Simulation summary

* Ag in No. 225, Pd_Ag at the (111) CTB, vs. its position in the bulk host: PBEsol on rescaled r2SCAN geometries (VASP) (remark: not checked against measurements) site energy (0.0 Å from the fault's middle, in hexagonal stacking) 0.020 eV, site energy (2.4 Å from the fault's middle, in cubic stacking) 0.010 eV
* CdSe (cadmium selenide) in No. 186, Ag replacing Cd at the I_2 fault, (0001) plane,, charge q = -1, vs. the same site in the bulk on the polar fault's lower-energy side: r2SCAN (VASP) (remark: not checked against measurements; uncertain by about 0.01 eV from the potential step across the fault) site energy (0.4 Å from the fault's middle towards the cation face, in cubic stacking) 0.011 eV, site energy (3.1 Å from the fault's middle towards the anion face, in cubic stacking) 0.041 eV, site energy (4.0 Å from the fault's middle towards the cation face, in hexagonal stacking) -0.004 eV, site energy (11.1 Å from the fault's middle towards the cation face, in hexagonal stacking) 0.000 eV
* BP in No. 216, Zr_B at the (111) CTB, rotational twin, q = +1, referenced to the corresponding bulk site on the polar fault's low-energy side: r2SCAN (VASP) (remark: not checked against measurements; uncertain by about 0.005 eV from the potential step across the fault) site energy (1.0 Å from the fault's middle towards the anion face, in hexagonal stacking) 0.239 eV, site energy (1.6 Å from the fault's middle towards the cation face, in cubic stacking) -0.081 eV, site energy (3.6 Å from the fault's middle towards the anion face, in cubic stacking) 0.146 eV, site energy (4.3 Å from the fault's middle towards the cation face, in cubic stacking) 0.079 eV, site energy (6.9 Å from the fault's middle towards the cation face, in cubic stacking) 0.048 eV
* Al3Sc in Pm-3m, Cu on Sc's site at the antiphase boundary on (111), with a shift of 1/2[1-10], relative to its site in the bulk: RPBE on rescaled r2SCAN geometries (VASP) (remark: not checked against measurements; the reference site may not be converged; a lower structure may be missing) site energy (1.2 Å from the fault's middle, beside 11 Al and 1 Sc) -0.565 eV, site energy (3.5 Å from the fault's middle, beside 12 Al) -0.136 eV
* GaP (gallium phosphide) in No. 216, Sb_Ga at the (111) CTB, rotation twin, charge state 0, relative to the same site in the bulk: PBEsol on rescaled r2SCAN geometries (VASP) (remark: not checked against measurements) site energy (1.2 Å from the fault's middle towards the anion face, in hexagonal stacking) -0.062 eV, site energy (2.0 Å from the fault's middle towards the cation face, in cubic stacking) -0.204 eV
* Rh in No. 225, foreign Si atom on the (111) crystal face, unreconstructed vicinal (332) surface, close-packed B-type steps (triangular microfacet), terrace width 12.3 Å, one Si per 8.0 Å of step length, relative to Si substituting for a surface Rh atom at the terrace center: RPBE on rescaled PBEsol geometries (remark: not checked against measurements) site energy (in place of a step-edge Rh atom) -0.35 eV, site energy (in place of a top-layer Rh atom at the step's foot) 0.23 eV, site energy (attached to the step as an adatom, with the extra Rh atom at the bulk's energy) -0.05 eV, site energy (as an adatom on the terrace, with the extra Rh atom at the bulk's energy) 0.66 eV
* Ge in Fd-3m, interstitial O at the coherent twin boundary on (111), charge 0, relative to its lowest site in the bulk: HSE06 on r2SCAN geometries (VASP) (remark: not checked against measurements) site energy (0.0 Å from the fault's middle, beside 2 Ge) -0.096 eV